DFT results

At the optB86b-vdW on r²SCAN geometries level, vacancy-mediated migration of Ni in AlIr (Pm3̄m) (Ir-site substitutional–vacancy pair, vacancy also on the Ir site) (remark: not checked against measurements; an upper bound; activation energies built on it missed their lab check) shows an Em (3D) of 4.15 eV and an energy of the highest solute–vacancy exchange transition state above the lowest-energy solute–vacancy pair of 2.40 eV.
At the DFT (r2SCAN) level, diffusion of the Al self-interstitial along the coincidence interface of Al3Sc(111) with Ru(0001) (3:13 interface supercell, azimuthal rotation 16.1°, misfit strain of 2.7% and 2.7% taken up by Ru) (remark: this method missed its lab check; an idealized interface; may depend on the cell's width; metastable, as the host can rebuild around the defect) shows a migration energy along [101̄] of 1.04 eV, a migration energy along [1̄21̄] of 1.04 eV, a lowest-direction migration energy relative to bulk of 0.96 eV and a migration barrier in the easiest direction minus the bulk's, plus the segregation energy of -0.69 eV.
At the DFT (r2SCAN) level, migration of the vanadium interstitial in CW (P6̄m2) (remark: not checked against measurements) shows an activation energy for migration within the (001) plane of 2.35 eV, an Em (3D) of 3.03 eV and a transition-state solution energy of V, highest saddle, vs. elemental bulk V of 10.82 eV.
At the DFT (r2SCAN) level, diffusion of the pair of substitutional S and a vacancy on Sc sites along the Σ5 (310)[001] symmetric tilt grain boundary in L12 Al3Sc (remark: not checked against measurements; a lower path may exist) shows a migration energy along [001] of 2.31 eV.
At the DFT (r2SCAN) level, vacancy-mediated migration of Na in W (Pm3̄n) (W-site substitutional–vacancy pair, vacancy also on the W site) (remark: not checked against measurements) shows a migration energy along [010] of 3.51 eV, an upper bound on the 3D migration barrier of 3.75 eV, an energy of the highest solute–vacancy exchange transition state above the lowest-energy solute–vacancy pair of 2.80 eV and a binding energy of the solute–vacancy pair (positive values mean binding) of 1.09 eV.
At the PBEsol on r²SCAN geometries level, Ir migration by the interstitial mechanism in HfN (Fm-3m) (remark: not checked against measurements) shows an Em (3D) of 1.28 eV, a transition-state solution energy of Ir, highest saddle, vs. elemental bulk Ir of 10.70 eV, an energy of the true interstitial relative to the lowest-energy configuration, in which it occupies a host site of 1.00 eV and a migration barrier for purely interstitial diffusion, without occupying a host lattice site of 0.28 eV.
According to hybrid DFT (HSE06), diffusion of the interstitial H along the Σ19 (331)[1-10] symmetric tilt grain boundary in diamond-cubic Si (defect charge -1) (remark: not checked against measurements; no finite-size charge correction; a filled level lies in the conduction band, so the defect's own charge may not be the cell's) has a migration energy along [116̄] of 1.03 eV and a lowest-direction migration energy relative to bulk of -0.24 eV.
At the optB86b-vdW on r²SCAN geometries level, vacancy-mediated migration of Y in B₂Nb (P6/mmm) (Nb-site substitutional–vacancy pair, vacancy also on the Nb site) (remark: not checked against measurements; activation energies built on it missed their lab check) shows an activation energy for migration within the (001) plane of 5.98 eV, an upper bound on the 3D migration barrier of 9.80 eV and an energy of the highest solute–vacancy exchange transition state above the lowest-energy solute–vacancy pair of 5.31 eV.
At the RPBE on r²SCAN geometries level, vacancy-mediated migration of Au in Al₃Ru₂ (I4/mmm) (Ru-site substitutional–vacancy pair, vacancy also on the Ru site) (remark: not checked against measurements; an upper bound; activation energies built on it missed their lab check) shows an activation energy for migration within the (001) plane of 3.17 eV, an upper bound on the 3D migration barrier of 6.27 eV and an energy of the highest solute–vacancy exchange transition state above the lowest-energy solute–vacancy pair of 2.22 eV.
According to RPBE on r²SCAN geometries, migration of the Ge interstitial in IrO₂ (P4₂/mnm) (remark: not checked against measurements) has a migration energy along [001] of 1.06 eV, an upper bound on the 3D migration barrier of 1.60 eV and a transition-state solution energy of Ge, highest saddle, vs. elemental bulk Ge of 4.31 eV.
According to RPBE on r²SCAN geometries, Ag migration by the vacancy mechanism in TiSi2 (Cmcm) (on Si's site, paired with a vacancy of Si, axes a < c < b) (remark: not checked against measurements; activation energies built on it missed their lab check) has a migration energy along [100] of 0.69 eV, an in-plane (010) migration barrier, upper bound of 0.72 eV, an upper bound on the 3D migration barrier of 2.10 eV and an energy of the highest solute–vacancy exchange transition state above the lowest-energy solute–vacancy pair of 0.65 eV.
At the DFT (PBEsol) level, diffusion of the interstitial C along the coincidence interface of RuAl(110) with Si-terminated 3C-SiC(111) (13:20 lattice match, 16.1° rotation, strains of 0.8% and -1.3% in SiC) (remark: the same calculation in r2SCAN missed its lab check; an idealized interface) shows a migration energy along [001] of 1.54 eV, a migration energy along [11̄0] of 1.54 eV, a lowest-direction migration energy relative to bulk of -0.19 eV and a migration barrier in the easiest direction minus the bulk's, plus the segregation energy of -0.26 eV.